Computed values

## α-cristobalite SiO2(101) with 4.9 single silanols per nm², band of the Si-O stretch of OH bonded to Si (mixed with the motion of the slab's own bonds; the higher in wavenumber of 2 such; one mode per cell) at the reacting site after the step O-HfCl3* + iPrOH → O-HfCl2(OiPr)* + HCl (earlier: HfCl4 binds at O-H and loses Cl as HCl), 1.6 nm² cell
r2SCAN+rVV10 results
remark: the product may have lower forms
mean internuclear distance r of the bonds taking part in the stretch: 1.614 Å
bond-parallel Cartesian force constant k_∥ between the two bonded atoms: 29.2 eV/Å²
weight of the assigned motion in the band: 77 %